First-principles data

According to transition-state theory on HSE06-D3(BJ)//r²SCAN+rVV10 with a ωB97M-V cluster correction, the etch step (*Si)2SiF2 + Cl2(g) → (*Si)SiClF2 + *SiCl (Cl2 breaking the Si-Si back bond; once the site has reacted with 1 F2) on Si(100)-(2×1), with one F on each dimer atom (1.18 nm² cell) (remark: r2SCAN+rVV10 missed its lab check on barriers; a lower path may exist; for an etchant aimed at that atom, though a free one may go elsewhere) has a log10 of the rate of passage through the TS in s⁻¹ per free site from the gas-phase reactant at 1 Torr and 25 °C of -16.6, a log10 of the rate of passage through the TS in s⁻¹ per free site from the gas-phase reactant at 1 Torr and 250 °C of -8.4, a log10 of the rate of passage through the TS in s⁻¹ per free site from the gas-phase reactant at 1 Torr and 600 °C of -3.9, a log base 10 of the per-second reaction rate constant of the adsorbed species at 25 °C of -10.2 and a log base 10 of the per-second reaction rate constant of the adsorbed species at 250 °C of -0.7.